First-principles data

Task: estimate the PET-OMat-S (machine-learned potential) result for Fe2CoPd (R-3m).
Answer: single-crystal elastic constant C44 39.54 GPa, νH 0.390, longitudinal sound speed in the polycrystalline material 4.910 km/s, transverse acoustic velocity vT in polycrystalline form 2.084 km/s and θD from elastic constants 301.2 K

Task: estimate the MACE-MPA-0 (machine-learned potential) result for Zr2AlBiTe2 (P-4m2).
Answer: single-crystal elastic constant C44 55.32 GPa, νH 0.239, longitudinal sound speed in the polycrystalline material 4.327 km/s, transverse acoustic velocity vT in polycrystalline form 2.533 km/s and θD from elastic constants 290.3 K

Q: What does PBE give for Na6AsBi (P-6m2) (remark: doubtful)?
A: The single-crystal elastic constant C44 is 7.57 GPa, the νH is 0.281, the longitudinal sound speed in the polycrystalline material is 3.271 km/s, the transverse acoustic velocity vT in polycrystalline form is 1.806 km/s and the θD from elastic constants is 196.1 K.

Task: estimate the SevenNet-l3i5 (machine-learned potential) result for ZnIn2S4 (I-4).
Answer: single-crystal elastic constant C44 22.98 GPa, νH 0.285, longitudinal sound speed in the polycrystalline material 3.724 km/s, transverse acoustic velocity vT in polycrystalline form 2.043 km/s and θD from elastic constants 231.8 K

Task: estimate the SevenNet-l3i5 (machine-learned potential) result for Cu2GaN2I (I-4m2).
Answer: single-crystal elastic constant C44 22.41 GPa

Q: What does PET-OMAD-S+D3(BJ) (machine-learned potential) give for InGa7Se8 (P3m1)?
A: The single-crystal elastic constant C44 is 14.71 GPa and the νH is 0.254.

Q: What does PBEsol give for Al3NPAs (P3m1)?
A: The single-crystal elastic constant C44 is 36.82 GPa, the νH is 0.323, the HV (empirical estimate) is 5.734 GPa, the longitudinal sound speed in the polycrystalline material is 6.779 km/s, the transverse acoustic velocity vT in polycrystalline form is 3.469 km/s and the θD from elastic constants is 444.7 K.

Q: What does PET-MAD-S 1.6 (machine-learned potential) give for Pt6InAs (P4/mmm)?
A: The single-crystal elastic constant C44 is 44.99 GPa, the νH is 0.405, the longitudinal sound speed in the polycrystalline material is 3.646 km/s, the transverse acoustic velocity vT in polycrystalline form is 1.455 km/s and the θD from elastic constants is 195.5 K.

Q: What does MACE-MPA-0+D3(BJ) (machine-learned potential) give for Sr2ZrPbO6 (P4/mmm)?
A: The single-crystal elastic constant C44 is 58.06 GPa, the νH is 0.276, the longitudinal sound speed in the polycrystalline material is 6.075 km/s, the transverse acoustic velocity vT in polycrystalline form is 3.380 km/s and the θD from elastic constants is 454.6 K.

Task: estimate the PET-OMAD-S (machine-learned potential) result for RuCu2Al6 (I4/mmm).
Answer: single-crystal elastic constant C44 45.74 GPa

Task: estimate the PET-MAD-S 1.6 (machine-learned potential) result for MgGeN2 (R-3m).
Answer: single-crystal elastic constant C44 142.3 GPa, νH 0.202, longitudinal sound speed in the polycrystalline material 8.653 km/s, transverse acoustic velocity vT in polycrystalline form 5.289 km/s and θD from elastic constants 825.4 K

Task: estimate the MACE-MPA-0 (machine-learned potential) result for Mg2Cu3O5 (R3m).
Answer: single-crystal elastic constant C44 14.61 GPa, νH 0.412, longitudinal sound speed in the polycrystalline material 5.784 km/s, transverse acoustic velocity vT in polycrystalline form 2.232 km/s and θD from elastic constants 329.8 K